Ni₈GaSb₂ (C2/m) by r2SCAN -> quadrupole coupling size (Sb) 130 MHz, highest NQR line (Sb) 34.9 MHz
NaCuZrS₃ (Cmcm) by r2SCAN -> hole mass (along a) 0.30 m_e, hole mass (along c) 0.98 m_e
Sr₅Si₄ (C2/m) by r2SCAN -> interband ε2 (0.5 eV) 13, interband ε2 (0.75 eV) 8.7, interband ε2 (1 eV) 6.2, interband ε2 (1.25 eV) 8.5, interband ε2 (1.5 eV) 9.8, interband ε2 (2 eV) 12
C₂H₅N₅ (P3₁) by r2SCAN+rVV10 -> mean Bader charge (C) 0.69 e, mean Bader charge (H) 0.34 e, mean Bader charge (N) -0.62 e
Rb₂MgSiS₄ (Fddd) by r2SCAN+rVV10 -> volume 28.3 Å³ per atom
Rb₂MgBr₃Cl (Immm) by r2SCAN+rVV10 -> hole mass (along b) 2.6 m_e, hole mass (along c) 3.1 m_e, hole mass (along a) 18 m_e
PZT 50/50 (Pm) by r2SCAN -> hole mass (along b) 0.40 m_e, hole mass (along c) 0.68 m_e, hole mass (normal to the bc plane) 1.1 m_e
Ti₂RuGa₃ (P6₃/mmc) by r2SCAN -> plasma frequency 2.06 eV, rms Fermi velocity 2.36 ×10⁵ m/s, resistivity times mean free path 29.8 ×10⁻¹⁶ Ω m², lowest plasma frequency 1.52 eV, highest plasma frequency 2.84 eV, resistivity times mean free path along best axis 17.4 ×10⁻¹⁶ Ω m²
Co(C₁₀H₈N₂)(C₂O₄) (C2) by r2SCAN+rVV10 -> formation energy -0.30 eV per atom
CuGa₅ (P2₁/m) by r2SCAN -> plasma frequency 6.33 eV, rms Fermi velocity 9.49 ×10⁵ m/s, resistivity times mean free path 12.3 ×10⁻¹⁶ Ω m², lowest plasma frequency 5.35 eV, highest plasma frequency 7.05 eV, resistivity times mean free path along best axis 10.1 ×10⁻¹⁶ Ω m²
C19H18N2 (P-1) by r2SCAN+rVV10 -> formation energy -0.02 eV per atom
NdPtSi (I4₁md) by r2SCAN -> unscreened plasma energy of free electrons 3.60 eV, least unscreened plasma energy over polarisations 3.43 eV, lowest plasmon 14.52 eV, plasmonic quality −ε1/ε2 at 633 nm 0.31, sunlight absorbed by an opaque piece 45 %, daylight through a 10 nm film 43 %
Y₂SiS (I4₁/amd) by HSE06 -> theoretical band gap 0.00 eV
Mg₂RhIr (Fm3̄m) by r2SCAN -> states at the Fermi level per eV per atom of its element (Rh 4d) 0.79, states at the Fermi level per eV per atom of its element (Ir 5d) 0.80
C14 Laves phase Li₂Ca by r2SCAN -> unscreened plasma energy of free electrons 4.97 eV, least unscreened plasma energy over polarisations 4.34 eV, lowest plasmon 7.64 eV, plasmonic quality −ε1/ε2 at 633 nm 6.2, sunlight absorbed by an opaque piece 10 %, daylight through a 10 nm film 73 %
Li₃UO₄ (I4/mmm) by HSE06 -> theoretical band gap 3.66 eV
La₂Rh₄GaSn₃ (P4̄m2) by r2SCAN -> electrons per atom (filled shells, Ga 4s) 1.2, band centre from the Fermi level (filled shells, Ga 4s) -6.48 eV, electrons per atom (filled shells, Ga 4p) 2.0, band centre from the Fermi level (filled shells, Ga 4p) -2.86 eV, electrons per atom (filled shells, Sn 5s) 1.3, band centre from the Fermi level (filled shells, Sn 5s) -7.97 eV
Ba₂CuIrO₆ (I4/mmm) by r2SCAN+U -> electrons per atom (filled shells, Ba 5p) 5.9, band centre from the valence band top (filled shells, Ba 5p) -10.86 eV, electrons per atom (filled shells, Cu 3d) 9.1, band centre from the valence band top (filled shells, Cu 3d) -4.25 eV, electrons per atom (filled shells, Ir 5d) 6.1, band centre from the valence band top (filled shells, Ir 5d) -4.97 eV
K₂FeCl₄ (P2₁) by r2SCAN+U+rVV10 -> field gradient Vzz (Fe) 19.2 ×10²¹ V/m², field gradient's asymmetry (Fe) 0.11
Re2Al (I4/mmm) by r2SCAN -> quadrupole coupling size (Al) 0.923 MHz, highest NQR line (Al) 0.277 MHz
Sr₃Pt₄As₄ (Pmmm) by r2SCAN -> absorption of a small sphere in water (400 to 700 nm) 18 μm²/μm³, absorption of a small sphere in water (700 to 1350 nm) 8.3 μm²/μm³
NbPtGa (P6̄m2) by r2SCAN -> electrons per atom (filled shells, Nb 4d) 4.2, band centre from the Fermi level (filled shells, Nb 4d) -2.72 eV, electrons per atom (filled shells, Pt 5d) 8.8, band centre from the Fermi level (filled shells, Pt 5d) -4.41 eV, electrons per atom (filled shells, Ga 4s) 1.1, band centre from the Fermi level (filled shells, Ga 4s) -7.44 eV
LaCeO₂Se (P3m1) by r2SCAN shifted to the HSE06 gap -> theoretical onset above band gap 0.09 eV, onset of direct absorption at 10 per μm 2.83 eV, direct absorption at 589 nm 0.00 per μm, efficiency of an ideal solar cell 0.5 μm thick by direct absorption 7.2 %
Th₂Ru₂Tl (Cmmm) by r2SCAN -> interband ε2 (0.5 eV) 55, interband ε2 (0.75 eV) 34, interband ε2 (1 eV) 30, interband ε2 (1.25 eV) 30, interband ε2 (1.5 eV) 25, interband ε2 (2 eV) 20
Ta₂MoO₆ (P4₂/mnm) by r2SCAN+U -> energy above hull 80 meV/atom, density 8.56 g/cm³, formation energy with spin-orbit coupling -2.785 eV/atom
La₄IrS₃ (I4/mmm) by r2SCAN+rVV10 -> electrons per atom (filled shells, S 3p) 4.5, band centre from the Fermi level (filled shells, S 3p) -4.33 eV
ZrTi₅Zn₆ (Immm) by r2SCAN -> elastic constant (C44) 101 GPa, elastic constant (C55) 18.5 GPa, elastic constant (C66) 95.4 GPa
Na₄Sm₃BiSe₈ (R3̄m) by r2SCAN+rVV10 -> distance to the next valence band 0.00 eV
TaRhGa (P-6m2) by r2SCAN -> states at Fermi level with spin-orbit coupling 0.39 per eV per atom
NdPt (Pnma) by r2SCAN -> states at the Fermi level 0.53 per eV per atom
Co₂Pd₆Cu (P6̄m2) by r2SCAN -> width of hyperbolic range 0.00 eV, mean interband ε2 from 800 to 2500 nm 50
Cr₅(PO₄)₄ (P1̄) by r2SCAN+U -> other spins edge below the valence band top 0.46 eV, other spins edge above the conduction band bottom 0.01 eV